hydroxylated monoclinic HfO2 (-111) facet with 2.3 terminal OH and 2.3 μ-OH groups per nm², C atom (in C2H5S; bonded to 3 H and C) of the adsorbed product of the step OH* + EtSH → SEt* + H2O, at a coverage of 0.76/nm² / HSE06 ΔSCF on r2SCAN+rVV10 geometries (remark: its lab check passed, but had no case like this; the product may have lower forms) / core-level C 1s binding energy (from the vacuum level of the adsorbate-free surface, calibrated to one measured line) 289.68 eV
aqueous-phase [In(C6H5O7)(H2O)3], octahedral, singlet, ligand bound by 1 alcohol O and 2 carboxyl O, protonated at carboxyl O; ligand, in any protonation state: citrate / B3LYP-D4/C-PCM with no outer waters / O-H bond length of the most positive H 0.974 Å / zero-point energy 501.7 kJ/mol / coordination number of In 6
In2O3 in the amorphous phase, In atom (bonded to 6 O; to 5 O without the defect; 2.58 Å from the defect) at interstitial H (charge +1; as a hydroxyl; nearest metals In at 2.5 Å, In at 2.6 Å, In at 2.7 Å, In at 2.7 Å and In at 2.7 Å) / DFT-r2SCAN (remark: not checked against measurements; a learned potential made the glass; without the cell's charged background, about 0.2 eV higher per unit of positive charge; with the core hole its sign may differ) / initial-state In 1s binding-energy shift (relative to its element's mean in the defect-free film) -0.10 eV / initial-state In 1s binding-energy shift (relative to the same atom without the defect) -0.21 eV
vanadium monocarbide (space group Fm-3m, #225), H_i center, energetically preferred site, H with 1 neighboring C, referenced to H2 gas / DFT-r2SCAN (remark: not checked against measurements; run without spin, though r2SCAN would give the crystal moments) / solution energy (without zero-point energy) 1.67 eV / solution energy (with zero-point energy) 1.82 eV
gas-phase reaction CuEt → CuH + C2H4 / transition-state theory on ωB97M-V//PBE0-D3(BJ) (remark: not checked against measurements) / log10 of the high-pressure rate constant in s⁻¹ (200 °C) -6.3 / log10 of the high-pressure rate constant in s⁻¹ (300 °C) -2.9 / log10 of the high-pressure rate constant in s⁻¹ (400 °C) -0.5
RhH(PF3)4(g) + 2 O2(g) → Rh(s) + 4 POF3(g) + (1/2) H2(g) / optB88-vdW//rev-vdW-DF2 (remark: this method missed its lab check, putting depositions too far uphill) / electronic reaction energy -9.21 eV / reaction free energy with each gas at 1 bar (200 °C) -9.97 eV / reaction free energy with each gas at 1 bar (300 °C) -10.12 eV / reaction free energy with each gas at 1 bar (400 °C) -10.26 eV
interstitial O in amorphous Ga2O3, at a site where it rests at charge 0 as a peroxide ion, with O bonded to Ga at 1.88 Å, Ga at 2.15 Å, and O bonded to Ga at 1.98 Å, Ga at 2.08 Å, Fermi level at the conduction band minimum, against ½O2 / DFT-HSE06 (remark: a learned potential made the glass; not checked against measurements, and a related check on crystals missed; a single hole may be bound too weakly; one site in one model) / formation energy (charge -1) -0.46 eV
bare Mo(110), reaction Ru(EtCp)2 → C14H17Ru* + H* (by C-H scission; Ru(EtCp)2 = bis(ethylcyclopentadienyl)ruthenium), 1.12 nm² cell, gas at 10 Pa / transition-state theory on r2SCAN+rVV10 (remark: this method missed its lab check on sticking probabilities; crowded by its periodic images; the adsorbed molecule has a nearly broken bond) / log10 of the net rate per site in s⁻¹, ignoring competing reactions (150 °C) 4.2 / log10 of the net rate per site in s⁻¹, ignoring competing reactions (250 °C) 4.1 / log10 of the net rate per site in s⁻¹, ignoring competing reactions (350 °C) 4.1 / log10 of the net rate per site in s⁻¹, ignoring competing reactions (450 °C) 4.1
silicon, Fe_i center, charge +1, spin 3/2, about C3v symmetry, nucleus: Si with 4 Si at 2.33 to 2.39 Å and 1 Fe at 2.47 Å, 2.47 Å from the atom with the most spin / r2SCAN on HSE06 geometries (remark: the isotropic part lacks core polarization) / isotropic ²⁹Si hyperfine coupling a 1.82 MHz / axial ²⁹Si hyperfine coupling b (A∥ = a + 2b) 1.22 MHz
dipolar dissociation (DD) channel e⁻ + RhClBr2 → Br⁻ + [RhClBr]⁺ + e⁻ (gas phase) / B2GP-PLYP-D3(BJ)//ωB97X-D3(BJ) (remark: not checked against measurements; a ground state's spin is unsure; spin-contaminated) / thermochemical threshold energy at 0 K 8.54 eV
wet-etch step in which aqueous NH2OH, reacting through its O, breaks the Ga-O bond of Ga(OH)2(H2O)-OGa(OH)2(H2O) (cluster model for Ga2O3), 3 additional explicit water molecules, 1 M etchant, pathway in which the metal first binds the incoming group / LC-ωPBE-D3(BJ)/SMD//B3LYP-D4 (remark: this method missed its lab check; includes the metal's uptake of water; the metal may hold too few waters; forms with a further bridge, which can be much lower, were left out) / Gibbs energy of the reactant complex relative to the separated reactants (25 °C) -12.5 kJ/mol / Gibbs energy of the first transition state relative to the separated reactants (Ga-O forms and H transfer, 25 °C) 24.6 kJ/mol / Gibbs energy of the first intermediate relative to the separated reactants (with the bond whole and a new group other than water on the metal, 25 °C) 8.0 kJ/mol / Gibbs energy of the second transition state relative to the separated reactants (2 H transfers, 25 °C) 18.5 kJ/mol / Gibbs energy of the second intermediate relative to the separated reactants (with the bond whole and a new group other than water on the metal, 25 °C) -14.0 kJ/mol / Gibbs energy of the third transition state relative to the separated reactants (Ga-O breaks, 25 °C) 15.3 kJ/mol
Si–N bond scission by aqueous HF/CH3COOH in the SiN_x model cluster Si(NH2)3-NH2, 1 M pre-complexed etchant, +3 explicit H2O, associative route / r2SCAN-D4/SMD//B3LYP-D4 (remark: this method missed its lab check) / Gibbs energy of the reactant complex relative to the separated reactants (25 °C) -22.3 kJ/mol / Gibbs energy of the first transition state relative to the separated reactants (Si-F forms, 25 °C) -7.2 kJ/mol / Gibbs energy of the first intermediate relative to the separated reactants (adduct, 25 °C) -57.4 kJ/mol / Gibbs energy of the second intermediate relative to the separated reactants (adduct, 25 °C) -84.6 kJ/mol / Gibbs energy of the third intermediate relative to the separated reactants (adduct, 25 °C) -54.0 kJ/mol / Gibbs energy of the fourth intermediate relative to the separated reactants (adduct, 25 °C) -69.5 kJ/mol
reduced-density amorphous InGaZnO4 (ρ = 5.53 g cm⁻³), O atom (bonded to 3 In and 1 Zn; 2.66 Å from the defect) at an O vacancy (charge 0; the missing O was bonded to 3 In; nearest metals In at 1.8 Å, In at 2.3 Å, In at 2.3 Å, Ga at 3.6 Å and Zn at 3.6 Å) / LAK on r2SCAN geometries (remark: such values missed their lab check; a learned potential made the glass) / quadrupole coupling C_Q of ¹⁷O 1.86 MHz
aluminum nitride, Ge_N center, μ_tot(q = +4) = 1 μB, μ_tot(q = +3) = 2 μB / DFT-r2SCAN (remark: one charge is never the lowest (negative U); an unsure charge correction; such energies were too low in their lab check) / vertical emission energy if radiative (electron capture at charge +4) 3.12 eV / vertical photoionization energy (hole release from charge +4) 1.79 eV
O atom loss from gaseous ZrO2 to form ZrO / PBE0-D3(BJ)//ωB97X-D3(BJ) (remark: not checked against measurements; a ground state's spin is unsure) / bond dissociation energy at 0 K 6.39 eV
Pca2₁ ZrO2 with Ce on 12.5% of cation sites, the dopants filling neighbouring cation planes one after another along b, stress-free conditions, Zr28Ce4O64 computational cell, concerted polarization reversal of the whole cell via the tetragonal state / DFT (LDA) (remark: not checked against measurements) / switching barrier 14.8 meV per formula unit / energy of the reversed state relative to the start, with the dopants left in place -0.2 meV per formula unit / spontaneous polarization (half the charge switched along c) 47.1 μC/cm²
a shorted capacitor of wurtzite Al0.67Sc0.33N (0001) between W-ended WN(0001) electrodes, 8 cation planes thick, ordered alloy with zigzag chains of the rarer cation, NiAs-type WN strained to fit the film, abrupt single-domain model / LDA on r2SCAN+rVV10 geometries (remark: the same calculation in r2SCAN+rVV10 missed its lab check; includes any change in the interface's bonding) / change in the electron barrier on polarization switching (pointing away from the electrode minus toward it) -0.82 eV
amorphous Si3N4 with 4.3 NH2 and 4.3 NH per nm², reaction N-H* + Ru(dmpd)2 → N-Ru(dmpd)* + Hdmpd (Ru(dmpd)2 = bis(2,4-dimethylpentadienyl)ruthenium) at a full inhibitor layer of acetic acid (bound by AcOH + NH2* → C2H3O2* + NH3; 4.3 per nm²), less one molecule per cell,, 1.16 nm² cell / r2SCAN+rVV10 (remark: a spectator ligand has slipped on or left its metal; one patch of a glass that a learned potential made; the slab has a lower form) / reacting H-C distance at the transition state 1.41 Å / reacting Ru-N distance at the transition state 2.39 Å / reacting N-H distance at the transition state 1.46 Å / reacting Ru-C distance at the transition state (shortest of 5) 2.16 Å / reacting Ru-C distance at the transition state (longest of 5) 2.29 Å
bare Ru(0001), bis(ethylcyclopentadienyl)ruthenium adsorbed on a full inhibitor layer of pivalic acid (bound by tBuCOOH → C5H9O2* + ½ H2; 3.8 per nm²), less one molecule per cell,, 1.57 nm² cell, gas at 10 Pa / transition-state theory on r2SCAN+rVV10 (remark: not checked against measurements; the inhibitors move aside, over an unknown barrier; with estimated vibrations) / log10 of the equilibrium fractional coverage by the intact molecule, ignoring reactions (250 °C) -8.9
amorphous In-Ga-Zn-O (In:Ga:Zn = 4:2:3), O atom (bonded to 3 In and 1 Zn at 1.96 to 2.21 Å), melt-quench model no. 1, without defects / DFT-r2SCAN (remark: such values missed their lab check; a learned potential made the glass) / quadrupole coupling C_Q of ¹⁷O 2.46 MHz / field-gradient asymmetry η 0.63
perovskite BaTiO3 with 3 Zr for Ti in 8 formula units, one quasi-random cell, stress-free, space group Cm, pseudocubic axes a ≤ b ≤ c / DFT (LDA) (remark: not checked against measurements; includes local shifts around the defects) / mean polar displacement of Ti along a 0.048 Å / mean polar displacement of Ti along b 0.118 Å / mean polar displacement of Ti along c 0.118 Å
isolated neutral O–Ar diatomic system, energies in the center-of-mass system, classical scattering by the repulsive branch of the lowest state identified / scalar-relativistic LDA (remark: not checked against measurements) / momentum-transfer cross section (at 100 eV) 2.03 Å² / momentum-transfer cross section (at 300 eV) 1.21 Å² / momentum-transfer cross section (at 1000 eV) 0.525 Å² / momentum-transfer cross section (at 3000 eV) 0.208 Å²
a-SiO2 slab with 4.1 surface OH per nm², reaction O-H* + MoO2Cl2 → O-MoO2Cl* + HCl at a full inhibitor layer of trimethoxy(propyl)silane (bound by Si(nPr)(OMe)3 + H* → SiC5H13O2* + CH4O; 2.8 per nm²), supercell area 1.45 nm², p_gas = 10 Pa / transition-state theory on r2SCAN+rVV10 (remark: not checked against measurements; one patch of a glass that a learned potential made; the slab has a lower form; with estimated vibrations) / Arrhenius activation energy of the reaction from the adsorbed state (400 °C) 1.21 eV / log10 of the prefactor of the reaction from the adsorbed state in s⁻¹ (400 °C) 11.4 / log10 of the rate constant of the reaction from the adsorbed state in s⁻¹ (400 °C) 2.3 / log10 of the reverse rate constant in s⁻¹ (400 °C) 12.6 / log10 of the reaction probability per collision (400 °C) -12.0
gaseous RhOBr2⁺, triplet, cation of: dibromooxorhodium / ωB97M-V//ωB97X-D3(BJ) / electronic energy of the quintet relative to the triplet 0.60 eV
N_i at the NiAl(110)/Ru(0001) CSL interface, 0.93 nm² of interface per solute atom, supercell with 8:15 surface cells, rotation angle 30°, in-plane strains in Ru of -0.2% and -2.2% / DFT-PBEsol (remark: the same calculation in r2SCAN missed its lab check; an idealized interface, with no sites tried inside the Ru; the conductor would break within itself first) / Rice-Wang change in the work of separation per solute atom (negative if embrittling) (solute on the Ru fracture surface) -1.40 eV
diffusion of the O vacancy in bulk monoclinic ZrO2, q = +2 e / DFT-r2SCAN (remark: not checked against measurements; no finite-size charge correction) / migration barrier 0.70 eV
amorphous In-Zn-O with In:Zn = 1:3, Zn atom (bonded to 4 O at 1.99 to 2.10 Å), melt-quench model no. 4, without defects / r2SCAN with semicore states (remark: such values missed their lab check; a learned potential made the glass) / quadrupole coupling C_Q of ⁶⁷Zn 21.3 MHz
amorphous In-Ga-O with In:Ga = 3:1, In atom (bonded to 6 O; 3.21 Å from the defect) at interstitial H (charge -1; as H on metal; nearest metals In at 1.9 Å, In at 2.0 Å, In at 3.2 Å, In at 3.4 Å and In at 3.5 Å) / DFT-r2SCAN (remark: not checked against measurements; a learned potential made the glass; usually not the lowest form at this charge; without the cell's charged background, about 0.2 eV higher per unit of positive charge; with the core hole its sign may differ) / initial-state In 1s binding-energy shift (relative to its element's mean in the defect-free film) 0.15 eV / initial-state In 1s binding-energy shift (relative to the same atom without the defect) -0.01 eV
3C-SiC (space group F-43m), S on C's site, charge +2 / DFT-PBEsol / distance from S to Si (the 4 nearest Si) 2.18 Å / stretching force constant between S and Si (the 4 nearest Si) 8.7 eV/Å²
gaseous BF2(OMe2), name: (dimethyl ether)difluoroboron / ωB97M-V//ωB97X-D3(BJ) (remark: not checked against measurements) / adiabatic electron affinity (the anion is in loosely held pieces) 1.03 eV
gaseous SeH(SiMe3)⁺, doublet, cation of: hydrido(trimethylsilyl)selenium / ωB97X-D3(BJ) / Hirshfeld charge on the Se atom 0.40 e / Hirshfeld charge on the lone H on the central Se 0.11 e / Hirshfeld charge on the trimethylsilyl ligand 0.49 e / Hirshfeld spin population on the Se atom 0.91 / Hirshfeld spin population on the lone H on the central Se 0.02 / Hirshfeld spin population on the trimethylsilyl ligand 0.07
amorphous In-Ga-Zn-O (In:Ga:Zn = 5:1:6), O atom (neighbours In at 2.12 Å (which has 4 O), In at 2.19 Å (5 O), In at 2.26 Å (4 O), In at 2.46 Å (5 O); 2.33 Å from the defect) at an O vacancy (charge 0; the missing O was bonded to 4 In; nearest metals In at 1.5 Å, In at 2.1 Å, In at 2.2 Å, In at 2.6 Å and Zn at 3.7 Å), spectrum broadened by 1 eV, photon energies calibrated using the experimental ZnO peak / r2SCAN with a full core hole (remark: not checked against measurements; a learned potential made the glass) / peak cross-section of the O K-edge absorption (1st of 3 peaks) 1.06 Mb / peak cross-section of the O K-edge absorption (2nd of 3 peaks) 0.69 Mb / peak cross-section of the O K-edge absorption (3rd of 3 peaks) 0.87 Mb